r2SCAN meta-GGA predicts that Sc4AsPS2 in P2/m has a modulus of elasticity in shear of 67.7 GPa, a Young's modulus E of 165 GPa, a Poisson's coefficient ν of 0.22, a theoretical density of 3.88 g cm⁻³, a bulk modulus (K) of 98.4 GPa and a universal anisotropic index of 0.37.

r2SCAN meta-GGA predicts that HfCo4Ni in F-43m has an imaginary dielectric function ε2 (interband only) at 3 eV of 15 and an imaginary dielectric function ε2 (interband only) at 5 eV of 10.

HSE06 hybrid DFT predicts that CrK4O4 in P-1 has a calculated E_gap of 3.0 eV.

r2SCAN meta-GGA gives Sr2Co3RuGe4 in P-4m2 an electronic DOS at the Fermi energy of 0.35 per eV per atom.

r2SCAN meta-GGA gives Ga3Ni in Cmcm a calculated E_gap of 0.0 eV.

r2SCAN meta-GGA gives PdRu6Nb5 in Immm a Pd-site Vzz of 2.45 ×10²¹ V/m², a η of the EFG at Pd of 0.03, a magnitude of the Pd quadrupole coupling constant of 39.2 MHz and a highest zero-field quadrupole resonance frequency of the Pd nuclei of 11.7 MHz.

r2SCAN+U gives praseodymium orthochromite in Pnma an effective hole mass parallel to a of 3.9 m0, a hole effective mass along the b axis of 4.2 m0 and a c-axis hole effective mass of 4.8 m0.

r2SCAN meta-GGA predicts that Tl2Pd5Li in I4/mmm has an average QTAIM charge of Li of 0.87 e, an average QTAIM charge of Pd of -0.29 e and an average QTAIM charge of Tl of 0.29 e.